HSE06 on r2SCAN geometries run on La-substituted cubic SrTiO3 (Pm-3m) ([La] = 2.1×10²¹ cm⁻³, 12.5% of Sr sites), periodic charge-neutral doping, pristine r2SCAN lattice constants, SOC not included (remark: not checked against measurements; forms that distort the whole host were lower) finished: Fermi energy EF above the conduction-band minimum (CBM) = 0.257 eV
r²SCAN run on ZnO (P63mc) with Sc on 1.39% of the Zn sites (5.9×10²⁰ cm⁻³), periodic array of neutral dopants, at the undoped r2SCAN lattice, no spin-orbit coupling (remark: not checked against measurements) finished: electron Fermi energy (EF − Ec) with the donors replaced by host atoms and their electrons compensated by jellium = 0.872 eV
r²SCAN run on silicon-doped BAs (F-43m) with a dopant concentration of 5.7×10²⁰ atoms/cm³ (1.56% of the boron replaced), periodic charge-neutral doping, pristine r2SCAN lattice constants, SOC not included (remark: not checked against measurements) finished: Fermi level position above the conduction band edge of the undoped host in the rigid-band approximation (RBA) at the same electron count = 0.199 eV, density of states at EF with the host bands unperturbed and EF shifted to give the same electron concentration = 4.6e+21 per eV per cm³
r²SCAN run on rhombohedral InGaZnO4 (R3m) with P substituting for 11.1% of the Zn (1.4×10²¹ dopants per cm³), crystal with separate Ga and Zn layers, neutral dopants in a periodic supercell, undoped r2SCAN lattice parameters, Cs site symmetry, without SOC (remark: not checked against measurements; the host is distorted throughout the cell; another form is close in energy, and other methods may prefer it) finished: Fermi level position above the conduction band edge of the undoped host in the rigid-band approximation (RBA) at the same electron count = 1.338 eV, density of states at EF with the host bands unperturbed and EF shifted to give the same electron concentration = 2.1e+21 per eV per cm³
r²SCAN run on BAs (F-43m) with Te on 1.56% of the As sites (5.7×10²⁰ cm⁻³), periodic array of neutral dopants, at the undoped r2SCAN lattice, no spin-orbit coupling (remark: not checked against measurements) finished: electron Fermi energy (EF − Ec) with the donors replaced by host atoms and their electrons compensated by jellium = 0.199 eV
LAK on r2SCAN geometries run on cubic ZnS (F-43m) with Al at 1.56% of the Zn positions and a dopant density of 4.0 × 10²⁰ /cm³, periodic charge-neutral doping, pristine r2SCAN lattice constants, SOC not included (remark: not checked against measurements) finished: Fermi level position above the conduction band edge of the undoped host in the rigid-band approximation (RBA) at the same electron count = 0.680 eV, density of states at EF with the host bands unperturbed and EF shifted to give the same electron concentration = 1.2e+21 per eV per cm³
r²SCAN run on InGaZnO4 (R3m) with Ti on 4% of the Zn sites (4.9×10²⁰ cm⁻³), crystal with Ga and Zn in separate layers, periodic array of neutral dopants, at the undoped r2SCAN lattice, no spin-orbit coupling (remark: not checked against measurements) finished: Fermi level position above the conduction band edge of the undoped host in the rigid-band approximation (RBA) at the same electron count = 1.135 eV, density of states at EF with the host bands unperturbed and EF shifted to give the same electron concentration = 1.7e+21 per eV per cm³
HSE06 on r2SCAN geometries run on MgZnO2 (Pmc21) with Nb on 12.5% of the Mg sites (2.6×10²¹ cm⁻³), ordered alloy, periodic array of neutral dopants, at the undoped r2SCAN lattice, no spin-orbit coupling (remark: not checked against measurements) finished: Fermi energy EF above the conduction-band minimum (CBM) = 1.657 eV
r²SCAN run on Sb-doped InGaZnO4 (R3m, 4% of Zn sites, 4.9×10²⁰ cm⁻³), crystal with separate Ga and Zn layers, neutral dopants in a periodic supercell, undoped r2SCAN lattice parameters, Cs site symmetry, without SOC (remark: not checked against measurements) finished: Fermi energy EF above the conduction-band minimum (CBM) = 0.587 eV
HSE06 on r2SCAN+rVV10 geometries run on R3m γ-InSe with 3.12% Br_Se (Br concentration 5.3×10²⁰ cm⁻³), bulk layered crystal, neutral periodic doping, site neighboring 3 In on the upper (+z) half of its layer, lattice not relaxed after doping (undoped r2SCAN+rVV10), site symmetry 3m, without SOC (remark: not checked against measurements; another form is close in energy, and other methods may prefer it) finished: Fermi level position above the conduction band edge of the undoped host in the rigid-band approximation (RBA) at the same electron count = 0.804 eV, density of states at EF with the host bands unperturbed and EF shifted to give the same electron concentration = 4.6e+21 per eV per cm³
TASK on r2SCAN geometries run on Ce-substituted α-Ga2O3 (R-3c, 1.56% Ce on the Ga site, 6.5×10²⁰ cm⁻³), periodic charge-neutral doping, pristine r2SCAN lattice constants, SOC not included (remark: not checked against measurements; dopant states pin the Fermi level, so the carrier count is an estimate) finished: Fermi level position above the conduction band edge of the undoped host in the rigid-band approximation (RBA) at the same electron count = 0.283 eV, density of states at EF with the host bands unperturbed and EF shifted to give the same electron concentration = 6.2e+20 per eV per cm³
TASK on r2SCAN geometries run on crystalline BAs (F-43m) containing 6.25 Ge_B impurities per hundred B sites (2.3×10²¹ cm⁻³), periodic charge-neutral doping, pristine r2SCAN lattice constants, SOC not included (remark: not checked against measurements) finished: Fermi level position above the conduction band edge of the undoped host in the rigid-band approximation (RBA) at the same electron count = 0.464 eV, density of states at EF with the host bands unperturbed and EF shifted to give the same electron concentration = 8.9e+21 per eV per cm³
r2SCAN on r2SCAN+rVV10 geometries run on Cl-substituted 2H-WSe2 (P63/mmc, 1.56% of Se replaced, N_Cl = 5.0×10²⁰ cm⁻³), layered bulk crystal, periodic neutral dopants, pristine r2SCAN+rVV10 cell, no SOC (remark: not checked against measurements) finished: electron Fermi energy (EF − Ec) with the donors replaced by host atoms and their electrons compensated by jellium = 0.133 eV
TASK on r2SCAN geometries run on cubic SrTiO3 (Pm-3m) with F on 4.17% of the O sites (2.1×10²¹ cm⁻³), periodic array of neutral dopants, at the undoped r2SCAN lattice, no spin-orbit coupling (remark: not checked against measurements; forms that distort the whole host were lower) finished: electron Fermi energy (EF − Ec) with the donors replaced by host atoms and their electrons compensated by jellium = 0.210 eV
r²SCAN run on InGaZnO4 (R3m) with B on 25% of the Zn sites (3.1×10²¹ cm⁻³), crystal with Ga and Zn in separate layers, periodic array of neutral dopants, at the undoped r2SCAN lattice, site symmetry m, no spin-orbit coupling (remark: not checked against measurements; the host is distorted throughout the cell; another form is close in energy, and other methods may prefer it) finished: Fermi energy EF above the conduction-band minimum (CBM) = 1.894 eV
TASK on r2SCAN geometries run on cubic BN (F-43m) with Si on 3.12% of the B sites (2.7×10²¹ cm⁻³), periodic array of neutral dopants, at the undoped r2SCAN lattice, no spin-orbit coupling (remark: not checked against measurements) finished: Fermi level position above the conduction band edge of the undoped host in the rigid-band approximation (RBA) at the same electron count = 0.785 eV, density of states at EF with the host bands unperturbed and EF shifted to give the same electron concentration = 5.5e+21 per eV per cm³
LAK on r2SCAN geometries run on Ce-substituted cubic SrTiO3 (Pm-3m) ([Ce] = 1.0×10²¹ cm⁻³, 6.25% of Sr sites), periodic charge-neutral doping, pristine r2SCAN lattice constants, SOC not included (remark: not checked against measurements; forms that distort the whole host were lower) finished: electron Fermi energy (EF − Ec) with the donors replaced by host atoms and their electrons compensated by jellium = 0.149 eV
HSE06 on r2SCAN geometries run on Ga_Mg-doped MgZnO2 (Pmc21) at 12.5% site fraction, 2.6×10²¹ Ga/cm³, periodically doped ordered alloy, neutral impurities, r2SCAN cell parameters from before doping, excluding SOC (remark: not checked against measurements) finished: Fermi level position above the conduction band edge of the undoped host in the rigid-band approximation (RBA) at the same electron count = 1.589 eV, density of states at EF with the host bands unperturbed and EF shifted to give the same electron concentration = 3.3e+21 per eV per cm³
LAK on r2SCAN geometries run on Nb_Mg-doped MgZnO2 (Pmc21) at 6.25% site fraction, 1.3×10²¹ Nb/cm³, periodically doped ordered alloy, neutral impurities, r2SCAN cell parameters from before doping, excluding SOC (remark: not checked against measurements) finished: Fermi level position above the conduction band edge of the undoped host in the rigid-band approximation (RBA) at the same electron count = 1.084 eV, density of states at EF with the host bands unperturbed and EF shifted to give the same electron concentration = 2.3e+21 per eV per cm³
TASK on r2SCAN geometries run on tin-doped AlP (F-43m) with a dopant concentration of 7.6×10²⁰ atoms/cm³ (3.12% of the aluminum replaced), periodic charge-neutral doping, pristine r2SCAN lattice constants, SOC not included (remark: not checked against measurements) finished: Fermi energy EF above the conduction-band minimum (CBM) = 0.341 eV
HSE06 on r2SCAN geometries run on crystalline GaP (F-43m) containing 6.25 Sn_Ga impurities per hundred Ga sites (1.5×10²¹ cm⁻³), periodic charge-neutral doping, pristine r2SCAN lattice constants, SOC not included (remark: not checked against measurements; the sampled k-points may miss some valleys) finished: Fermi energy EF above the conduction-band minimum (CBM) = 0.327 eV
HSE06 on r2SCAN geometries run on wurtzite CdS (P63mc) with Al on 6.25% of the Cd sites (1.2×10²¹ cm⁻³), periodic array of neutral dopants, at the undoped r2SCAN+rVV10 lattice, no spin-orbit coupling (remark: not checked against measurements) finished: Fermi level position above the conduction band edge of the undoped host in the rigid-band approximation (RBA) at the same electron count = 1.377 eV, density of states at EF with the host bands unperturbed and EF shifted to give the same electron concentration = 2.2e+21 per eV per cm³
HSE06 on r2SCAN geometries run on Zn2SnO4 (P4122) with Sb replacing 12.5% of the Sn atoms, i.e. 1.5×10²¹ Sb atoms per cm³, periodic charge-neutral doping, pristine r2SCAN lattice constants, SOC not included (remark: not checked against measurements; the Fermi level is uncertain) finished: Fermi energy EF above the conduction-band minimum (CBM) = 1.408 eV